DFT results

HSE06+D3 gives (CO<sub>2</sub>)(BrCl) in No. 4 a formation energy per atom of -0.82 eV per atom.